Simulation summary

CoNi2CuAl4 in R-3m was studied in PBEsol, where its density of states within about 0.4 eV of the Fermi level equals 0.382 states/eV per atom. A Hf(Zr) center in ZrMoSi4C6 in Pmm2 (sublattice concentration 1/4) was studied in PBEsol, where its density of states within about 0.4 eV of the Fermi level equals 0.187 states/eV per atom. Within AM05, CuIn in P4/mmm is found to have a density of states within about 0.4 eV of the Fermi level of 0.339 states/eV per atom. Within HSE06, an Au(Ir) center in Mg2IrAl3 in R-3m (sublattice concentration 1/8) is found to have a density of states within about 0.4 eV of the Fermi level of 0.302 states/eV per atom. Within vdW-DF-cx, a Hf(Y) center in YIrSi in Pnma (25% Hf-doped) is found to have a density of states within about 0.4 eV of the Fermi level of 0.433 states/eV per atom. Within TM, La4SbSe3 in Pmmm is found to have a density of states within about 0.4 eV of the Fermi level of 0.575 states/eV per atom. A neutral Sb-on-Pd antisite in LaPdNiSb2 in P4/nmm (30-atom cell) was studied in vdW-DF2, where its density of states within about 0.4 eV of the Fermi level equals 0.449 states/eV per atom. A Sb(Hf) center in HfVS4 in P-3m1 (sublattice concentration 1/6) was studied in rVV10, where its density of states within about 0.4 eV of the Fermi level equals 0.477 states/eV per atom, its spin polarisation near the Fermi level equals 73.50 %, its net spin moment of the cell equals 6.038 μB and its largest spin moment on one atom equals 1.172 μB.